PtNi3Al4 [Pm], +1% [010] uniaxial strain; GGA-PBEsol; lattice constant a 5.053 Å; lattice constant b 3.963 Å; lattice constant c 5.316 Å; density 7.806 g/cm³; mean distance to the nearest neighbour 2.432 Å; shortest distance from Al to its first shell of neighbours 2.389 Å
Ti [Fm-3m]; EAM (force field); shear modulus (Hill average) 34.02 GPa; Young's modulus (Hill average) 91.51 GPa; elastic constant C11 119.9 GPa; elastic constant C12 87.80 GPa; elastic constant C44 55.97 GPa [observed: Ti (P63/mmc): shear modulus 44.8 GPa (polycrystal, annealed); Ti (hcp, P63/mmc): Young's modulus 116 GPa]
Ti6BSi2 [P-62m], +3% biaxial strain parallel to (0001); GGA-PBE; density of states within about 0.2 eV of the Fermi level 0.635 states/eV per atom; energy relative to the unstrained cell 22.56 meV/atom; mean in-plane stress, positive in tension 7.870 GPa
Ba3ZrSn2O9 [P4/mmm], -1.2% biaxial strain parallel to (001); SevenNet-0 (machine-learned potential); energy relative to the unstrained cell 3.929 meV/atom; mean in-plane stress, positive in tension -3.586 GPa
In2Ga2SeTe3 [Fmm2], -3% biaxial strain parallel to (100); r²SCAN+rVV10 (remark: doubtful: the gap is so narrow that the bands may be crossed or inverted); calculated band gap 0.1 eV
MoNi [P-6m2]; GGA-PBEsol; volume 13 Å³ per atom
Ho5Co21B4 [P6/mmm]; GGA-PBE; lattice constant a 4.971 Å; lattice constant c 17.59 Å
Ga4Al2P3As3 [Cm], +1% [010] uniaxial strain; GGA-PBE; lattice constant a 14.72 Å; lattice constant b 4.008 Å; lattice constant c 9.451 Å; density 4.030 g/cm³; mean distance to the nearest neighbour 2.413 Å; shortest distance from Ga to its first shell of neighbours 2.392 Å
HfTiZr2O8 [P-1], +1.5% biaxial strain parallel to (001); r²SCAN; lattice constant a 4.873 Å; lattice constant b 5.816 Å; lattice constant c 5.687 Å; density 6.015 g/cm³; mean distance to the nearest neighbour 2.025 Å; shortest distance from O to its first shell of neighbours 1.967 Å
Hg6STe5 [Cm]; PET-OMat-S (machine-learned potential) (remark: without LO-TO splitting); top optical phonon 214 cm⁻¹
La2Lu2N3F3 [Pm], -1% biaxial strain parallel to (001); GGA-PBEsol; hole mass (harmonic mean over directions) 1.119 m_e; energy relative to the unstrained cell 1.840 meV/atom; mean in-plane stress, positive in tension -1.724 GPa
rutile tin dioxide; GGA-PBE (remark: doubtful); static permittivity 13 [observed: static permittivity 14 (cassiterite, natural mineral, dielectric-liquid separation method)]
SrAl2PbO6 [P4/mmm]; GGA-PBE (remark: doubtful: it includes the strain energy of another functional's geometry); energy of formation -2.2 eV per atom
TbNi4C4 [P42/nmc]; GGA-PBE; volume 10 Å³ per atom
pre-perovskite lead titanate [I4/m], -1.5% biaxial strain parallel to (110); MACE-MPA-0 (machine-learned potential); energy relative to the unstrained cell 3.104 meV/atom; mean in-plane stress, positive in tension -2.160 GPa
In6P4SbAs [C2]; GGA-PBE; volume 28 Å³ per atom